Calculated properties

YCu6O8I (Fm-3m), element: O, hole: whole; r2SCAN, with a whole hole; full-core-hole (FCH) O 1s photoabsorption cross section at the lowest-energy peak 0.532 Mb
triclinic NiV2O6; r2SCAN, with a whole hole; full-core-hole (FCH) O 1s photoabsorption cross section at the lowest-energy peak 0.769 Mb; position of the first O K-edge XANES peak (full core hole) 530.82 eV; position of the first maximum in the first derivative of the full-core-hole O K-edge XAS spectrum 529.1 eV; O K-edge XANES main peak position with a full core hole 543.0 eV